crystal; space group; system; functional; remark; result; experiment
MnP-type NiSi; -; under biaxial strain of +2% in the (001) plane, other dimensions fixed; PBE; -; "⟨d_NN⟩ 2.312 Å; shortest Si–X distance (X in the first shell) 2.312 Å; maximum first-shell bond length around silicon 2.739 Å"; -
NiPtFe₂; Pmm2, No. 25; (010) biaxial strain, ε = -0.5%; PBEsol; -; "maximum first-shell bond length around iron 2.660 Å; relative change in the (010) interplanar spacing 0.354 %"; -
Zn₆S₂Se₃Te; P3m1, No. 156; -; Stillinger-Weber (force field); -; elastic stiffness coefficient c44 29.89 GPa; -
Al₁₁RhTa₄; C222, No. 21; -; LDA; -; formation energy -0.3 eV atom⁻¹; -
alpha-Ga; -; -2.4% strain applied along the [010] axis; MACE-MPA-0 (machine-learned potential); -; lowest zone-center optical phonon frequency (negative if imaginary) 58.40 1/cm; -
NaCl; -; -; PBE+D3; -; B_0 24 GPa; bulk modulus 24.7 GPa (halite, 298 K, adiabatic, Voigt-Reuss-Hill average)
Li2NiMn3O8; R-3m; +0.5% biaxial strain in the (0001) plane; r²SCAN; not the ground state; net magnetization 0.8 Bohr magnetons per atom; unstrained LiNi0.5Mn1.5O4 (alloy, spinel): saturation moment per atom 0.469 μB (4.2 K)
Al₂CuIr; Cmme, No. 67; under biaxial strain of +2.4% in the (010) plane, other dimensions fixed; PBEsol; -; "electronic DOS in a window of about ±0.2 eV centered on the Fermi energy 0.092 states/eV per atom; energy relative to the unstrained structure 19.97 meV/atom; mean in-plane stress (negative in compression) 9.612 GPa"; -